First-principles data

TaAl3 (I4/mmm), D022 structure, under a constant hydrostatic pressure of 4 GPa, in tension along [100], other stresses relaxed, stress and strain counted from the hydrostatic state by r2SCAN meta-GGA (remark: past the first instability in r2SCAN) -> σ_true (tension, ε = 13.8%) 25.0 GPa, σ_true (tension, ε = 14.6%) 25.4 GPa, σ_true (tension, ε = 15%) 25.1 GPa, σ_true (tension, ε = 15.6%) 24.6 GPa, σ_true (tension, ε = 16.2%) 21.0 GPa, σ_true (tension, ε = 17.5%) -1.70 GPa
β-silicon nitride, Si-site Y by r2SCAN with HSE06 band edges (remark: a charge may not be stable; a further charge may be stable; the carriers may be the host's own; this method missed its lab check) -> lowest stable charge state -3 e
shorted parallel-plate capacitor made of (0001)-oriented WZ Zn0.67Mg0.33O and (111)-oriented, tantalum-terminated TaC electrodes, 8 cation planes across the film, ordered cation sublattice with zigzag chains of the minority species, film's in-plane lattice imposed on NaCl-type TaC, no domain walls by PBEsol with a finer k-mesh on r2SCAN+rVV10 geometries (remark: the same calculation in r2SCAN+rVV10 missed its lab check; an interface reacted; a band edge is near the Fermi level in r2SCAN+rVV10, so carriers may spill into the film; includes any change in the interface's bonding) -> electron barrier change ΔΦn upon polarization switching (away from the electrode minus toward it) 0.25 eV
Zr-site Pd in amorphous Ni50Zr50, site average by r2SCAN meta-GGA (remark: not checked against measurements; a learned potential made the glass; only 2 sites gave a value) -> site-substitution energy against elemental bulk Pd and Zr -0.53 eV
a-SiOCN containing 11 at.% H (Si40O40N18C10H14 cell), reaction Si-N + CH3OH → Si-OCH3 + H-N of one molecule with one Si-N bond, single bond of length 1.72 Å chosen for a low saddle-point energy, nearest neighbours 1 O and 3 N for the attacked Si, 1 H and 2 Si for the leaving N, angles to the bond at the latter 116° and 116° by PBE0-D3(BJ) on r2SCAN+rVV10 geometries (remark: the glass is a bond-switching model; the attacked bond doesn't fully break) -> theoretical transition-state band gap at Γ 6.07 eV, theoretical Eg(Γ) of the product cell 6.03 eV
cobalt monosilicide (P213, No. 198), Br interstitial, p(Br2) = 1 bar, compound formation neglected by r2SCAN+rVV10 on rescaled r2SCAN geometries (remark: not checked against measurements; the small cell strains the interstitial, raising its energy) -> log10 of the bromine solubility (atoms per host atom) at 100 °C -154.4, log10 of the bromine solubility (atoms per host atom) at 400 °C -87.7, log10 of the bromine solubility (atoms per host atom) at 800 °C -56.8
N-decorated V_O near the interface between the (100) face of orthorhombic Hf0.5Zr0.5O2 and amorphous Al2O3, within non-crystalline Al2O3, 0.7 Å from interface no. 1 by HSE06 hybrid DFT (remark: one site in one model; a metastable level; the defect moves or rebonds away from this site; includes a wider rearrangement of the stack; this method missed its lab check) -> ε(+3/+2) above the valence band of orthorhombic-phase Hf0.5Zr0.5O2 1.47 eV, ε(+1/0) above the valence band of orthorhombic-phase Hf0.5Zr0.5O2 2.96 eV
solid Mo(C13H28N3)(NtBu)2Cl (C13H28N3 has SMILES CC(C)N=C([N-]C(C)C)N(C(C)C)C(C)C), molecular solid, P-1, 2 f.u. per primitive cell, assumed isostructural with the tungsten analogue by rev-vdW-DF2 -> dens. 1.240 g/cm3
hydroxylated β-Ga2O3(010) with 5.8 terminal and 5.8 bridging OH/nm², reaction O-SnMe(NMe2)2* + H2O → O-SnMe(NMe2)(OH)* + HNMe2 (co-reactant's ligand exchange; following O-H* + SnMe(NMe2)3 → O-SnMe(NMe2)2* + HNMe2; the grafted Sn is bonded to one O and one OH of the surface), in-plane supercell area 1.37 nm² by transition-state theory on RPBE//r2SCAN+rVV10 (remark: r2SCAN+rVV10 missed its lab check on barriers; a higher saddle may lie on the way; the barrier may be largely the molecule's release from another site) -> log10 of the rate in s⁻¹ per unoccupied site for gas-phase reactant at 1 Torr crossing the barrier at 100 °C -3.3, log10 of the rate in s⁻¹ per unoccupied site for gas-phase reactant at 1 Torr crossing the barrier at 200 °C -2.3, log10 of the rate in s⁻¹ per unoccupied site for gas-phase reactant at 1 Torr crossing the barrier at 300 °C -1.7, log10 of the rate in s⁻¹ per unoccupied site for gas-phase reactant at 1 Torr crossing the barrier at 400 °C -1.2
GaAl7N8 (Cm), Ir on Ga's site, an ordered alloy by r2SCAN meta-GGA -> net atomic charge of Ir from Bader analysis, defect charge state +2 1.29 e, net atomic charge of Ir from Bader analysis, defect charge state +1 1.06 e, net atomic charge of Ir from Bader analysis, defect charge state 0 0.79 e, net atomic charge of Ir from Bader analysis, defect charge state -1 0.47 e, net atomic charge of Ir from Bader analysis, defect charge state -2 -0.03 e, net atomic charge of Ir from Bader analysis, defect charge state -3 -0.63 e
monoclinic hafnium oxide, Hf-site Ta next to Hf-site Si, energetically preferred configuration in each charge state by DD-r2SCAN (remark: not checked against measurements) -> acceptor level (0/-) above Ev 5.50 eV, ∂(ε(0/-1) − E_VBM)/∂P 41 meV/GPa, pressure dependence of the (0/-1) level depth below EC, d(EC − ET)/dP -34 meV/GPa
tantalum (Im-3m, No. 229), Mo randomly substituted for Ta, concentration of 3.0 per 100 host sites, no thermal vibrations, isotropic average by PBEsol + Kubo-Greenwood (remark: spin-orbit coupling, which is left out, would probably raise it) -> electrical resistivity in the T → 0 limit 2.6 uOhm cm, residual resistivity per unit defect concentration 0.87 μΩ cm per % of sites
SiH3Cl adsorbed on Si-terminated tetragonal MoSi2(112) precovered with 3.6 (Cp) per nm², 1.65 nm² cell by rev-vdW-DF2 (remark: the search may have missed a lower arrangement of the layer) -> d_Si–H of the adsorbed species 1.49 Å, d_Si–Cl of the adsorbed species 2.08 Å
Si2N2O-covered Si(001), Si atom (bonded to 1 F at 1.61 Å and 3 Si at 2.36 to 2.44 Å; bonded to the added F; 1.1 Å into the Si from the interface) at a Si dangling bond (backed by three Si) with added F (charge 0; 0.3 Å into the Si from the interface) in a stack by PBEsol ΔSCF on HSE06 geometries (remark: atoms' shifts narrowly missed their lab check; one small model of the interface; the frozen core made Si's shifts 12% too large in test molecules) -> ΔBE(Si 2p) vs. the interior mean of defect-free Si 1.11 eV, initial-state term of the Si 2p XPS chemical shift, measured from the mean peak position within the Si layer of the defect-free model 0.82 eV, total minus initial-state Si 2p binding energy shift, both relative to the interior average of the defect-free Si 0.29 eV
PtAl2 (Fm-3m), Na on Pt's site by optB86b-vdW on r2SCAN geometries (remark: not checked against measurements) -> heat of solution of sodium (references: bulk Na and bulk Pt) 4.52 eV
gas-phase protolysis NbH3Cp2 + CH3OH → NbH2(CH3O)Cp2 + H2 by transition-state theory with Eckart tunneling on PW6B95-D3(BJ)//ωB97X-D3(BJ) (remark: the same calculation in ωB97M-V missed its lab check on rates) -> log₁₀[k∞(100 °C)/(cm³ molec⁻¹ s⁻¹)] -33.7, log₁₀[k∞(200 °C)/(cm³ molec⁻¹ s⁻¹)] -29.6, log₁₀[k∞(300 °C)/(cm³ molec⁻¹ s⁻¹)] -26.9, log₁₀[k∞(400 °C)/(cm³ molec⁻¹ s⁻¹)] -24.9
Mo((CH3)3CN)2(N(CH3)2)2 adsorbed on Mo(321) precovered with 3.0 N(CH3)2 per nm², slab cell with a surface area of 1.67 nm² by RPBE//rev-vdW-DF2 (remark: the same calculation in rev-vdW-DF2 missed its lab check on clean surfaces; the program warned about an electronic state; an adsorbed state may be short-lived) -> binding energy to the surface (negative if bound) 0.40 eV
TiO2 (anatase, 16 f.u.) with Ti partially replaced by 1 Mg and 2 Sb, most stable of the configurations tested, unstressed by HSE06 on r2SCAN+rVV10 geometries (remark: the same calculation in r2SCAN+rVV10 missed its lab check; the rutile cell can't hold a distortion that may lower it; these methods wrongly put other TiO2 phases below rutile) -> energy with the rutile phase taken as zero -37.4 meV per formula unit
gas-phase ligand-exchange reaction Ta(CH3)3Br2 + Al(CH3)3 → Ta(CH3)4Br + Al(CH3)2Br by PBE0-D3(BJ)//ωB97X-D3(BJ) (remark: not checked against measurements) -> H(products) − H(reactants) at 298 K 19.8 kJ mol⁻¹
Al(N(CH3)2)2(iPr-amd) adsorbed on Al/Cu-terminated θ-CuAl2(101), iPr-amd: N,N'-diisopropylacetamidinate by r2SCAN+rVV10//rev-vdW-DF2 (remark: the same calculation in rev-vdW-DF2 missed its lab check) -> binding energy to the surface (negative if bound) -2.27 eV, formation energy ΔEf with respect to solid aluminum and gaseous CH4, NH3 and H2 7.87 eV
amorphous In-Ga-Zn-O (In:Ga:Zn = 1:1:2), O atom (bonded to 1 In and 2 Ga; 3.46 Å from the defect) at interstitial H (charge +1; as a hydroxyl; nearest metals Zn at 2.5 Å, Zn at 2.5 Å, In at 2.7 Å, In at 2.7 Å and In at 2.7 Å) by r2SCAN meta-GGA (remark: such values missed their lab check; a learned potential made the glass; includes a lasting rearrangement of the glass) -> ¹⁷O QCC (C_Q) -3.81 MHz, EFG asymmetry parameter η 0.71
V_O near the amorphous-Al2O3/SnO(001) interface, at a depth of 2.7 Å in the SnO from interface 1 by HSE06+D3(BJ) (remark: one site in one model; shallow levels aren't counted; includes a wider rearrangement of the stack; a lower state of another sort isn't counted) -> stable charge from the valence band maximum to the conduction band minimum of SnO 2 e
InN(0001)-(2×2) with N_ad atoms on an otherwise H-covered surface, reaction Cl* + H* → HCl(g) (recombinative desorption) at an adatom and the nearest rest atom (N-H and In-Cl), in-plane supercell area 1.30 nm² by r2SCAN+rVV10 (remark: not checked against measurements; a structure isn't fully relaxed) -> reaction energy to the separated products 4.31 eV
3C-gallium phosphide, P-site S, charge +1, atom: P with 4 Ga at 2.34 to 2.38 Å, 3.9 Å from the defect by r2SCAN meta-GGA -> QTAIM atomic charge of P in the ground state -0.79 e, P Bader charge variation ΔQ with respect to the perfect lattice 0.01 e